Calculated properties

HISS predicts that threefold-coordinated Si atom bonded to two Si and one O, close to the interface of HfO2/SiO2 on Si(001) (0.5 Å into the Si from interface 4, the lower (001) face of Si against SiO2, total charge 0, reaction: Si• + H2 → Si-H + H) (remark: one path at one site in one model; the same calculation in HSE06 missed its lab check) has a reaction energy from isolated reactants to isolated products of 0.82 eV.
r2SCAN ΔSCF predicts that a Ga atom (with a share of the trapped electrons; neighbours O at 1.88, 1.94, 1.96 and 2.11 Å; nearest metal Ga at 2.56 Å; 1.87 Å from the defect) at an O vacancy holding one H (charge -1; as H on metal; the missing O was bonded to 3 Ga; nearest metals Ga at 1.5 Å, Ga at 1.9 Å, Ga at 2.0 Å, Zn at 2.5 Å and Zn at 3.4 Å) in amorphous ternary oxide containing gallium and zinc in a mole ratio of 1 to 2 (remark: not checked against measurements; a learned potential made the glass; it may ionize in a larger cell; metals trap two of the electrons, and in HSE06 such forms are almost never as stable as charge +1; without the cell's charged background, about 0.2 eV higher per unit of positive charge) has a ΔEB(Ga 2p) with respect to the pristine-film Ga average of -0.88 eV.
LDA + Landauer transport gives Mn at the Σ11 (332)[1-10] symmetric tilt grain boundary in bcc Mo (substituting for Mo, 4.3 solute atoms per nm²) (remark: the same calculation in r2SCAN missed its lab check on pure metals' clean boundaries; what a magnetic solute adds depends strongly on the functional; the functionals differ on the solute's moment; may not be converged; its magnetic state is unsure) an excess specific resistance relative to the clean boundary of -0.085 fΩ m², an area-specific resistance of 0.784 fΩ m², a mean reflection coefficient for electrons of 49.7 % and a ballistic Landauer conductance per unit area of 0.6342 ×10¹⁵ S/m².
PBEsol gives the I adatom on the (111) surface of copper (Cu) (Fm-3m) (stepped (332) slab, no reconstruction, step type: B (close-packed, triangular microfacet), terrace width: 11.7 Å, coverage: 1 I per 7.6 Å of step, site: fcc hollow at step, Cu coordination: 2 edge + 1 terrace) a vertical position with respect to the bulk-terminated step edge (positive upward) of 2.08 angstrom, a lateral distance from the unrelaxed step edge (positive towards the lower terrace) of -0.49 angstrom and a nearest I–Cu separation of 2.57 angstrom.
HSE06 on r2SCAN+rVV10 geometries gives γ-InSe (R3m) with Cd on 6.25% of the In sites (1.1×10²¹ cm⁻³) (bulk layered crystal, periodic array of neutral dopants, site beside 3 Se and 1 In (in its layer's lower half, along z), at the undoped r2SCAN+rVV10 lattice, site symmetry 3m, no spin-orbit coupling) (remark: not checked against measurements; another form is close in energy, and other methods may prefer it) an energy shift of the top of the valence band on doping, with the cores of the host atoms lined up of 0.209 eV, an unfolded weight at the valence band edge Ev of 93 %, a Cd character at the top of the valence band of 2.6 %, a ΔEC on doping (host-core aligned) of 0.097 eV, a Bloch character retained by the conduction band edge of 96 % and a fraction of the conduction band edge state on cadmium of 1.1 %.
HSE06 predicts that the phosphorus–aluminum complex (P_Si–Al_Si) in sinoite (disilicon dinitride oxide) (charge -1, spin 1/2, about C1 symmetry, nucleus: O with 1 P at 1.61 Å and 1 Al at 1.78 Å, 1.61 Å from the atom with the most spin) (remark: this charge is never the stable one) has an a_iso(¹⁷O) of -84.2 MHz, a ¹⁷O anisotropic HFCC A_aniso (A∥ = A_iso + 2A_aniso) of -32.5 MHz, a ¹⁷O CQ of -4.85 MHz, an electric field gradient asymmetry parameter of 0.59, a spin density integrated over the atom's Voronoi cell of 0.186 electrons and a s-projected spin magnetization within the atom's PAW sphere of 0.010 electrons.
harmonic transition-state theory on optB88-vdW//rev-vdW-DF2 predicts that the elementary step SiCl4* + * → SiCl3* + Cl* on Rh(100) (remark: the same calculation in rev-vdW-DF2 missed its lab check on barriers; the saddle is mainly another motion than the bond's breaking; further bonds break past the saddle) has a decadic logarithm of the forward rate coefficient in s⁻¹ at 200 °C of 10.9, a decadic logarithm of the forward rate coefficient in s⁻¹ at 300 °C of 11.2, a decadic logarithm of the forward rate coefficient in s⁻¹ at 400 °C of 11.3, a log10 of the reverse rate coefficient in s⁻¹ per surface site at 300 °C, for unit coverages of the reacting species of -6.6 and a common logarithm of the reaction probability per molecule striking the surface from the gas at 300 °C of 0.0.
binary-encounter-Bethe (BEB) theory on Hartree-Fock orbitals with an ωB97M-V threshold predicts that gaseous FeCp(CO) (name: carbonyl(cyclopentadienyl)iron) (remark: not checked against measurements) has a total ionization cross section at an incident electron energy of 8 eV of 0.0815 Å², a total ionization cross section at an incident electron energy of 10 eV of 0.615 Å² and a total ionization cross section at an incident electron energy of 12 eV of 1.50 Å².